DFT results

Formula	Symmetry	Method	Second-order elastic constant C<sub>33</sub> [GPa]	Second-order elastic constant C<sub>44</sub> [GPa]	Polycrystalline Poisson's ratio ν (Hill average)	Polycrystalline P-wave velocity [km/s]	S-wave velocity of the polycrystalline material [km/s]	Debye temperature derived from elastic moduli [K]
RuCoNi<sub>2</sub>Si<sub>8</sub>	P4/mmm, tetragonal	HSE06	248.2	88.83	0.359	7.132	3.347	474.7